Calculated properties

According to DFT-PBEsol, GaPN2O [Cm, #8] has a shortest distance between two atoms of 1.567 Å.

At the DFT-PBEsol level, Na6ZnSn2 [C2/m, #12] shows a shortest distance between two atoms of 2.562 Å.

According to DFT-PBEsol, HfTiO4 [Pc] has a shortest distance between two atoms of 1.830 Å.

According to DFT-PBEsol, FeTi2S4 [C2/m, #12] has a shortest distance between two atoms of 2.256 Å.

At the DFT-PBE level, TaNbO5 [P21/m] shows a shortest distance between two atoms of 1.793 Å.

According to DFT-PBEsol, Ge3SSeTe [Cm, #8] has a shortest distance between two atoms of 2.516 Å.

According to DFT-PBEsol, GeBiTe2 [P2/m, #10] has a shortest distance between two atoms of 3.091 Å.

According to DFT-PBE, aluminium tantalate [C2/m, #12] has a shortest distance between two atoms of 1.822 Å.

According to DFT-PBE, ordered In0.8Ga0.2Sb [Cm, #8] has a shortest distance between two atoms of 2.703 Å.

According to DFT-PBEsol, In3AuSn [Cm, #8] has a shortest distance between two atoms of 2.933 Å.

At the DFT-PBEsol level, monoclinic Ga2S3 [Cc] shows a shortest distance between two atoms of 2.226 Å.

According to DFT-PBEsol, RuNi2Cu2 [C2/m, #12] has a shortest distance between two atoms of 2.478 Å.

At the DFT-PBEsol level, TiWGe2Si2 [C2, #5] shows a shortest distance between two atoms of 2.510 Å.

At the DFT-PBEsol level, ordered Sn0.5Ge0.5 [C2/m, #12] shows a shortest distance between two atoms of 2.651 Å.

At the DFT-PBEsol level, PdPtTe2 [P2_1/m, #11] shows a shortest distance between two atoms of 2.592 Å.

According to DFT-PBE, AlBAs2 [C2/m, #12] has a shortest distance between two atoms of 2.061 Å.